crystal & space group & system & method & result \\
\hline
monoclinic Na$_2$Hf$_2$O$_5$ & No. 12 & uniaxial strain ε = +1.5% along [100] & DFT-PBEsol & lowest optical phonon at the zone centre (negative if imaginary) 50.70 cm⁻¹; mean electronic relative permittivity 3.047; long-wavelength refractive index (mean over directions) 1.746 \\
tetragonal Rh$_2$CuAl$_3$ & No. 123 & - & DFT-PBEsol & lowest optical phonon at the zone centre (negative if imaginary) 113.1 cm⁻¹; resistivity from phonons at 300 K (in the basal plane) 6.972 μΩ cm; resistivity from phonons at 300 K (along c) 6.255 μΩ cm; electron-phonon coupling constant λ 0.161; electrons' mean free path at 300 K 32.79 nm \\
tetragonal AgInSn$_2$ & No. 123 & shear strain of +4.5% between the [100] and [001] directions & DFT-r2SCAN & lowest optical phonon at the zone centre (negative if imaginary) 21.62 cm⁻¹ \\
orthorhombic YAgZrS$_4$ & No. 74 & - & DFT-r2SCAN & lowest optical phonon at the zone centre (negative if imaginary) 52.36 cm⁻¹; mean lattice thermal conductivity at 300 K 2.056 W/(m K); mean lattice thermal conductivity at 300 K with a single isotope of each element 2.061 W/(m K) \\
ZrHfGa6 & P4/mmm & - & PET-OMat-S (machine-learned potential) & lowest optical phonon at the zone centre (negative if imaginary) 70.49 cm⁻¹ \\
cubic Ag$_3$Ga & No. 221 & (111) in-plane biaxial strain of -1.6% & PET-OMat-S (machine-learned potential) & lowest optical phonon at the zone centre (negative if imaginary) 78.50 cm⁻¹ \\
ZnNbF6 & P312 & +0.8% biaxial strain in the (0001) plane & DFT-r2SCAN & lowest optical phonon at the zone centre (negative if imaginary) 95.33 cm⁻¹ \\
orthorhombic BaPb$_3$Se$_4$ & No. 65 & - & BEEF-vdW & lowest optical phonon at the zone centre (negative if imaginary) -35.76 cm⁻¹ \\
orthorhombic Mo$_4$AlPt$_3$ & No. 38 & - & DFT-PBEsol & lowest optical phonon at the zone centre (negative if imaginary) 91.27 cm⁻¹; electron-phonon coupling constant λ 0.471; electrons' mean free path at 300 K 3.650 nm \\
Hf2S & P63/mmc & -0.75% biaxial strain in the (0001) plane & DFT-HSE06 & lowest optical phonon at the zone centre (negative if imaginary) 80.67 cm⁻¹ \\
FrBiN2 & Fd-3m & on the lattice of FrNbN2 & DFT-PBEsol & lowest optical phonon at the zone centre (negative if imaginary) -336.8 cm⁻¹ \\
Cs2RbInF4 & P2/m & - & DFT-HSE06 & lowest optical phonon at the zone centre (negative if imaginary) -85.58 cm⁻¹ \\